Calculated properties

Q: What does r2SCAN ΔSCF give for the (Va_{P}–Be_{In}) defect complex in cubic indium monophosphide (F4̄3m) (charge +2, atom: P with 1 Be at 2.14 Å and 3 In at 2.57 to 2.59 Å, 2.1 Å from the defect) (remark: such values missed their lab check, which had only other elements; one k-point can split like atoms by about 0.3 eV)?
A: The core-level P 2p binding-energy shift (relative to the perfect crystal) is 0.36 eV, the initial-state part of the P 2p shift (relative to the perfect crystal) is 0.27 eV and the final-state (screening) part of the P 2p shift (relative to the perfect crystal) is 0.09 eV.